[r²SCAN+rVV10//rev-vdW-DF2] elementary step CHNH2* → CNH2* + H* on the Si-terminated (011) surface of PtSi (axes b < a < c) (remark: the same calculation in rev-vdW-DF2 missed its lab check): activation barrier from the adsorbed reactant = 1.73 eV